compound & space group & case & functional & surface formation energy [J m-2] \\
\hline
Zr-Ir-In compound ZrIrIn & P-62m & (11-21)-oriented surface & r2SCAN meta-GGA & 1.51 \\
VW & Cmmm & (101) surface & DFT (PBEsol) & 3.54 \\